PBEsol predicts that an Ir-on-Si substitution in chalcopyrite-type zinc silicon phosphide (sublattice concentration 1/10) has a total spin magnetic moment of the cell of 1 μ_B and a maximum spin magnetic moment on a single atom of 0.232 μ_B. r2SCAN predicts that Mn substituting for Cu in CuInSiTe4 [I-4] (1 in 5) has a unit cell dimension a of 6.329 Å, a c-axis length of 11.33 Å, a mean dopant–neighbour distance over the 4 closest atoms of 2.720 Å and a ΔV$_{atom}$/V$_{atom}$ of 2.439 %. DD-RSH-CAM predicts that a Se-on-Te substitution in Zn$_3$S$_2$Te [P6$_3$mc] (sublattice concentration 1/6) has a calculated maximum bandgap in the neighbourhood of the Fermi energy of 1.605 eV and a calculated energy gap between occupied and unoccupied states of 1.605 eV. SevenNet-0 (machine-learned potential) gives substitutional Pt in palladium (sublattice concentration 1/27) a substitution energy E$_{sub}$ of -0.1 eV. BEEF-vdW gives the SrMg$_2$InSn(100) surface [I4mm] (11.7 Å thin film) (remark: doubtful: it includes the strain energy of another functional's geometry) a γ$_{surf}$ of 0.8 J/m^2. r2SCAN predicts that L10 NiFe [P4/mmm] has a N(E) within ~0.4 eV of E$_F$ of 0.613 states/eV per atom, a spin polarization near E$_F$ of -58.11 % and a maximum spin magnetic moment on a single atom of 2.962 μ_B. Experimentally, Fe0.5Ni0.5 (alloy, Fm-3m) has an ordered moment of 2.6 μB (for Fe, neutron diffraction and magnetometry). WC predicts that the CsRu$_2$As$_2$(101) surface [I4/mmm] (15.5 Å thin film) has a N(E) within ~0.2 eV of E$_F$ of 0.727 states/eV per atom. HSE06 predicts that Ba$_3$SbClBr$_2$ [P4/mmm] has a V/N of 44 Å^3/atom. r2SCAN+D3(BJ)-ATM gives the V$_4$Pd(010) surface [Fmmm] (6.4 Å thin film) an E$_{vac}$ − E$_F$ of 4.9 eV. PET-OMAD-S (machine-learned potential) predicts that MgLaSc2Pd4 [No. 166] has a bulk modulus K of 83 GPa. r2SCAN+SOC gives ordered Hf$_{0.375}$Zr$_{0.625}$N [R$\bar{3}$m] a N(E) within ~0.4 eV of E$_F$ of 0.299 states/eV per atom. HSE06 gives a neutral Ru-on-Cu antisite in Ru2PtCuAl2 [Cmmm] (24-atom cell, from the pure elements) (remark: doubtful: it includes the strain energy of another functional's geometry) a ΔE$_f$ of 0.2 eV.